{"compound": "Mg₃AgAu₁₂", "space_group": "P4/mmm, #123", "method": "DFT (r2SCAN)", "elastic constant C11 [GPa]": 153, "elastic constant C12 [GPa]": 118, "elastic constant C13 [GPa]": 118, "elastic constant C33 [GPa]": 155, "elastic constant C44 [GPa]": 32.2, "elastic constant C66 [GPa]": 32.1}
{"compound": "TiMn₄Al₃", "space_group": "P4/mmm, #123", "method": "DFT (r2SCAN)", "elastic constant C11 [GPa]": 101, "elastic constant C12 [GPa]": 98.8, "elastic constant C13 [GPa]": 69.8, "elastic constant C33 [GPa]": 141, "elastic constant C44 [GPa]": 106, "elastic constant C66 [GPa]": 110}
{"compound": "potassium bismuth double tungstate (KBiW₂O₈)", "space_group": "C2/c, #15", "method": "DFT (r2SCAN)", "elastic constant C46 [GPa]": -9.3}
{"compound": "Sc₃Zr₂", "space_group": "C2/c, #15", "method": "DFT (r2SCAN)", "elastic constant C44 [GPa]": 39.5, "elastic constant C55 [GPa]": 37.7, "elastic constant C66 [GPa]": 37.1, "elastic constant C15 [GPa]": -4.2, "elastic constant C25 [GPa]": 1.7, "elastic constant C35 [GPa]": 3.7}
{"compound": "Ca₂WO₅", "space_group": "P2₁/c, #14", "method": "DFT (r2SCAN)", "elastic constant C46 [GPa]": -6.2}
{"compound": "Cu2MnSb", "space_group": "P4/mmm", "method": "DFT (r2SCAN)", "elastic constant C11 [GPa]": 149, "elastic constant C12 [GPa]": 65.3, "elastic constant C13 [GPa]": 73.4, "elastic constant C33 [GPa]": 158, "elastic constant C44 [GPa]": 36.4, "elastic constant C66 [GPa]": 41.0}
{"compound": "Na₈UO₆", "space_group": "R3̄, #148", "method": "r2SCAN+rVV10", "elastic constant C11 [GPa]": 85.6, "elastic constant C12 [GPa]": 23.2, "elastic constant C13 [GPa]": 7.8, "elastic constant C33 [GPa]": 41.7, "elastic constant C44 [GPa]": 1.8, "elastic constant C14 [GPa]": -0.4}
{"compound": "Ca2CuSn6", "space_group": "Amm2", "method": "DFT (r2SCAN)", "elastic constant C11 [GPa]": 84.3, "elastic constant C12 [GPa]": 31.8, "elastic constant C13 [GPa]": 22.5, "elastic constant C22 [GPa]": 98.9, "elastic constant C23 [GPa]": 28.2, "elastic constant C33 [GPa]": 85.9}